Simulation summary

| formula | case | functional | remark | C_Q (e²qQ/h) of ¹⁷O [MHz] |
|---|---|---|---|---|
| a-InGaZnO (In:Ga:Zn = 1:4:1) | O atom (bonded to 3 Ga; 2.86 Å from the defect) at an O vacancy holding one H (charge -1; as H on metal; the missing O was bonded to 1 In and 2 Ga; nearest metals Ga at 1.8 Å, Ga at 2.0 Å, In at 2.5 Å, Zn at 3.3 Å and Ga at 3.4 Å) | LAK on r2SCAN geometries | such values missed their lab check; a learned potential made the glass; it may ionize in a larger cell; metals trap two of the electrons, and in HSE06 such forms are almost never as stable as charge +1 | 5.12 |